OH-functionalized amorphous SiO2 at 4.1 OH/nm², etch step (*O)2SiCl2 + HF(g) → (*O)SiCl2F + *OH (HF breaking the Si-O back bond; once the site has reacted with 1 HCl), at the Si that starts bonded to O at 1.60, O at 1.61, Cl at 2.02 and Cl at 2.04 Å, whose 1.61 Å bond breaks, 1.45 nm² cell by r2SCAN+rVV10 (remark: one patch of a glass that a learned potential made; one site of one small amorphous model; the surface is metastable, as it has a lower form) -> out-of-plane dipole change per cell with the reaction products still adsorbed (relative to the surface before reaction, positive outwards) 0.13 e Å
N_O in low-density a-InGaZnO4 (4.75 g/cm³), at an O site originally bonded to Ga at 1.82 Å, In at 2.06 Å, In at 2.11 Å, Fermi level at the conduction band minimum, against ½N2 and ½O2 by HSE06 (remark: a learned potential made the glass; not checked against measurements, and a related check on crystals missed; one site in one model) -> E^f (q = +1) 5.73 eV, E^f (q = -1) 4.39 eV